Calculated properties

According to HISS, an O vacancy near the interface of amorphous Al2O3 on amorphous InGa3Zn2O8 (0.8 Å into the amorphous InGa3Zn2O8 from interface 2, total charge +2, reaction: H in the O vacancy + H on a nearby anion → the vacancy + H2) (remark: one path at one site in one model; the reactants have a lower arrangement; not checked against measurements) has an activation energy of the forward reaction of 0.67 eV and an energy difference between final and initial states, E_f − Ei of -0.62 eV.

At the r²SCAN level, an O atom (bonded to 4 Ga; 3.64 Å from the defect) at interstitial H (charge -1; as a hydroxyl; nearest metals Ga at 2.4 Å, Ga at 2.4 Å, Ga at 2.5 Å, Ga at 2.5 Å and Ga at 2.6 Å) in a-GaZnO (Ga:Zn = 2:1) (remark: not checked against measurements; a learned potential made the glass; metals trap two of the electrons, and in HSE06 such forms are almost never as stable as charge +1; without the cell's charged background, about 0.2 eV higher per unit of positive charge; with the core hole its sign may differ) shows an initial-state O 1s core-level binding energy shift relative to the O average in the defect-free film of 0.74 eV and a defect-induced initial-state shift in the O 1s binding energy of the same atom of 0.25 eV.

According to PBEsol on r2SCAN geometries, Ag_Mo substitutional defect in amorphous MoN (averaged over sites) (remark: not checked against measurements; a learned potential made the glass; some hops differ from the host atom's; only 1 site gave a value; sites were chosen for an easy hop of the host's atom) has a binding energy to a neighboring Mo vacancy (positive = attractive) of 1.35 eV.

According to r²SCAN, an O atom (bonded to 3 In; to 3 In and 1 Zn without the defect; 2.49 Å from the defect) at interstitial H (charge -1; as H on metal; nearest metals Zn at 1.6 Å, In at 1.9 Å, In at 2.9 Å, Zn at 3.1 Å and In at 3.5 Å) in amorphous In-Zn oxide (In:Zn = 5:1) (remark: such values missed their lab check; a learned potential made the glass; usually not the lowest form at this charge) has a C_Q (e²qQ/h) of ¹⁷O of 5.73 MHz and an EFG tensor asymmetry of 0.75.

At the transition-state theory on rev-vdW-DF2//r2SCAN+rVV10 level, RuO4 adsorbed on a full inhibitor layer of 1-hexyne (bound by BuCCH → C6H9* + ½ H2; 6.1 per nm²) on clean Cu(111) surface (lateral cell area 1.48 nm², under 10 Pa of gas) (remark: not checked against measurements; each molecule is taken to wait as the bound ion; it binds more strongly between the inhibitors; the adsorbed precursor is ionized, so this holds only at about one per cell; with estimated vibrations) shows a log₁₀ of the equilibrium fractional surface coverage of the undissociated molecule at 250 °C, reactions excluded of -3.2.

According to PBEsol ΔSCF on r2SCAN+rVV10 geometries, a surface Co atom (bonded to 6 Si, and to C of the adsorbate; 0.5 Å below the adsorbate-free surface's top heavy atom) beside reacted CF2 (split into CF (on Co and Si) and F (on Si)) on uncovered (111) face of CoSi2 with a terminal silicon–cobalt–silicon trilayer (adsorbed at an areal density of 0.91/nm²) (remark: its lab check passed, but had no case like this; other products may be lower) has a Co 2p3/2 chemical shift referenced to the substrate's own Co 2p3/2 line of -0.27 eV.

According to rev-vdW-DF2, CHCCH/Mo(111) (remark: this method missed its lab check) has a formation energy referenced to gas-phase CH4 and H2 of 2.31 eV.

According to scalar-relativistic LDA, a neutral Co atom interacting with a neutral Cd atom in vacuum (energies in the center-of-mass system, collision at zero impact parameter, lowest state found) (remark: not checked against measurements) has a distance of closest approach r0 at E = 1 eV of 1.936 Å, a distance of closest approach r0 at E = 3 eV of 1.805 Å, a distance of closest approach r0 at E = 10 eV of 1.580 Å, a distance of closest approach r0 at E = 30 eV of 1.345 Å, a distance of closest approach r0 at E = 100 eV of 1.078 Å and a distance of closest approach r0 at E = 300 eV of 0.833 Å.

At the r2SCAN+rVV10 level, a shorted KNbO3 FeCAP (P4mm phase, (001) orientation) with IrO2-terminated SrIrO3(001) on both sides (abrupt interfaces, cubic-phase perovskite SrIrO3 strained to match a single-domain, KO-terminated film of 17 cation planes) (remark: the same calculation in HSE06 missed its lab check; sensitive to spin) shows an electron Schottky barrier height with polarization pointing away from the interface of 1.30 eV, a Schottky barrier for electrons ΦBn (P toward the contact) of 0.42 eV, a p-type SBH (polarization away from the interface) of 0.67 eV and a p-type SBH (polarization into the interface) of 1.55 eV.

According to r2SCAN with semicore states, an O atom (bonded to 1 In, 1 Ga and 2 Zn at 1.98 to 2.22 Å) in amorphous InGaZnO4 (cooled at 3 K/ps) (defect-free, quenched sample 7) (remark: such values missed their lab check; a learned potential made the glass) has a C_Q (e²qQ/h) of ¹⁷O of 2.35 MHz.

At the HISS level, C on Si's site near the interface of nitrided SiO2 on 4H-SiC(11-20) (2.3 Å into the 4H-SiC from interface 2, at a site bonded to 3 C + 1 N, Fermi level at the VBM of 4H-SiC, against graphite and Si) (remark: one site in one model; not checked against measurements) shows a defect formation energy in charge state +1 of 5.02 eV, a defect formation energy in charge state 0 of 4.98 eV, a defect formation energy in charge state -1 of 8.56 eV and a defect formation energy in charge state -2 of 12.39 eV.

At the PBEsol on rescaled r2SCAN geometries level, a freestanding 1.82-nm-thick (110)-oriented thin film of nickel monoaluminide in Pm-3m (slab of 9 atomic layers, ordered F adlayer (8.6 atoms/nm²) on the top surface) (remark: not checked against measurements) shows an E_ads per F atom (vs. ½ F2, negative = exothermic, ZPE excluded) of -3.70 eV.